Simulation summary

BeZnSe₂ (P4̄m2, #115) by MACE-MPA-0 (machine-learned potential) → alloy formation enthalpy from the F4̄3m parent compounds ZnSe and BeSe 26.36 meV per atom